Calculated properties

Ti2WAl5 (Pmmm, #47) by r²SCAN → ΔE_f -0.34 eV atom⁻¹
AgAl (P4/mmm, #123) by LAK → ρ_0λ within the basal plane 8.499 10⁻¹⁶ Ω m², ρ × λ parallel to the c axis 9.814 10⁻¹⁶ Ω m²
Sr2ZnAsBi (Cmc21, #36) by GGA-PBEsol → ΔE_f -0.83 eV atom⁻¹
Cs2AuAs (Cmcm, #63), at 2 GPa by r²SCAN (remark: doubtful) → ε_s 11.3